LDA gives a Li-on-Cu substitution in Cu3Ge (P6_3/mmc, hexagonal) (sublattice concentration 1/18) (remark: doubtful: it includes the strain energy of another functional's geometry) a ΔE_sub of -0.6 eV. GGA-PBEsol predicts that an Au-on-Zn substitution (next to 5 Ir, 1 Sr and 4 Zn) in SrIr5Zn7 (C2, monoclinic) (sublattice concentration 1/14) has a ΔE_sub of 0.5 eV. r2SCAN+D4 predicts that a Bi-on-S substitution (site 3 of 3) in hexagonal Ga2S3 (P6_1, hexagonal) (sublattice concentration 1/18) has a ΔE_sub of 2.5 eV. r²SCAN gives Co substituting for Ir in CrFe4Ir (F-43m) (1 in 4) a ΔE_sub of 0.8 eV. HSE gives Ir substituting for Ti in 1T-TiSe2 (P-3m1) (1 in 9) (remark: doubtful: it includes the strain energy of another functional's geometry) a ΔE_sub of 2.8 eV. rev-vdW-DF2 gives Ga substituting for Al (10-fold site) in LaAl (Cmcm) (1 in 16) (remark: doubtful: it includes the strain energy of another functional's geometry) a ΔE_sub of -0.4 eV. HSE predicts that a Ni-on-Cu substitution in UCuAs2 (P4/nmm, tetragonal) (sublattice concentration 1/8) (remark: doubtful: it includes the strain energy of another functional's geometry) has a ΔE_sub of -0.7 eV. r2SCAN+SOC gives a P-on-C substitution in Ta3AlC2 MAX phase (sublattice concentration 1/16) (remark: doubtful: it includes the strain energy of another functional's geometry) a ΔE_sub of 2.6 eV. GGA-PBEsol gives a Te-on-P substitution (8-fold site) in Zr3Pd4P4 (Immm, orthorhombic) (sublattice concentration 1/12) a ΔE_sub of 1.4 eV. r2SCAN+D3(BJ) predicts that a Hf-on-Ti substitution in 1T-TiS2 (sublattice concentration 1/9) has a ΔE_sub of -0.7 eV. SevenNet-l3i5 (machine-learned potential) predicts that a Si-on-O substitution (6-fold site) in tetragonal SrRuO3 (I4/mcm, tetragonal) (sublattice concentration 1/24) has a ΔE_sub of 5.5 eV. HSE predicts that a Sn-on-As substitution (next to 1 As and 5 In) in ordered In0.5Ga0.5As (Amm2, orthorhombic) (sublattice concentration 1/24) has a ΔE_sub of 0.4 eV. GGA-PBEsol gives a Mn-on-Co substitution (site 1 of 2) in Fe13Co2Ni (P4/mmm, tetragonal) (sublattice concentration 1/4) a ΔE_sub of 0.4 eV. r2SCAN-L predicts that a Ga-on-Al substitution (site 1 of 3) in AgAl5 (P4/mmm, tetragonal) (sublattice concentration 1/20) (remark: doubtful: it includes the strain energy of another functional's geometry) has a ΔE_sub of 0.2 eV. PET-OMat-S (machine-learned potential) predicts that a Bi-on-Sn substitution in PtPd9Sn2 (P4/mmm, tetragonal) (sublattice concentration 1/4) has a ΔE_sub of 1.0 eV. vdW-DF-cx predicts that a Se-on-Hg substitution in hexagonal HgO (sublattice concentration 1/12) (remark: doubtful: it includes the strain energy of another functional's geometry) has a ΔE_sub of 2.0 eV. HSE gives Nb substituting for Si in In2Si2O7 (Fd-3m) (1 in 8) a ΔE_sub of 1.9 eV. SevenNet-l3i5 (machine-learned potential) gives a F-on-O substitution (site 2 of 4) in CaTiGe2O7 (C2, monoclinic) (sublattice concentration 1/21) a ΔE_sub of -0.2 eV. rev-vdW-DF2 gives a Cd-on-Zn substitution in ScHf2Rh4Zn (R-3m, rhombohedral) (sublattice concentration 1/4) (remark: doubtful: it includes the strain energy of another functional's geometry) a ΔE_sub of 0.6 eV. GGA-PBEsol predicts that a Ta-on-Y substitution in wakefieldite (YVO4) (sublattice concentration 1/6) has a ΔE_sub of 4.7 eV. PET-OMat-S (machine-learned potential) gives a Re-on-Mn substitution in Mn2Fe4PdNi5 (P2/m, monoclinic) (sublattice concentration 1/4) a ΔE_sub of 0.4 eV. PET-MAD-S 1.6 (machine-learned potential) gives a Sn-on-Al substitution (next to 8 Al and 4 Ta) in Ta4Al5 (I4/mmm, tetragonal) (sublattice concentration 1/15) a ΔE_sub of 1.2 eV. HSE predicts that a Nb-on-Ta substitution (site 2 of 4) in Ta4WC2N3 (P3m1, trigonal) (sublattice concentration 1/16) (remark: doubtful: it includes the strain energy of another functional's geometry) has a ΔE_sub of 0.0 eV. HSE predicts that a Ni-on-As substitution in BaSbAs (P3m1, trigonal) (sublattice concentration 1/9) (remark: doubtful: it includes the strain energy of another functional's geometry) has a ΔE_sub of 0.1 eV. HSE predicts that Zr substituting for La (4-fold site) in La3Rh2 (R-3) (1 in 18) has a ΔE_sub of 0.6 eV. GGA-PBEsol gives a Hf-on-Zr substitution (site 3 of 3) in Zr5Ru6Al (C2/m, monoclinic) (sublattice concentration 1/10) a ΔE_sub of -0.3 eV. PET-OMat-S (machine-learned potential) gives a Li-on-Ga substitution in ordered Fe2Ga0.5Al2.5 (P4/mmm, tetragonal) (sublattice concentration 1/4) a ΔE_sub of -0.8 eV. PET-OMat-S (machine-learned potential) predicts that V substituting for Ti in ZnTiN2 (Pna21) (1 in 8) has a ΔE_sub of 1.3 eV. HSE gives P substituting for N in Zr2TiMo3N6 (P312) (1 in 18) (remark: doubtful: it includes the strain energy of another functional's geometry) a ΔE_sub of 1.9 eV. r²SCAN predicts that an O-on-S substitution (4-fold site) in CaBiS2Br (C2/m, monoclinic) (sublattice concentration 1/12) has a ΔE_sub of -1.1 eV. MACE-MPA-0 (machine-learned potential) gives an In-on-Cd substitution (site 3 of 4) in Cd4Zn4Se7Te (P3m1, trigonal) (sublattice concentration 1/12) a ΔE_sub of 0.3 eV. vdW-DF2 predicts that a Ga-on-Al substitution (site 3 of 6) in ordered AlAs0.75Sb0.25 (Cm, monoclinic) (sublattice concentration 1/24) (remark: doubtful: it includes the strain energy of another functional's geometry) has a ΔE_sub of 0.7 eV.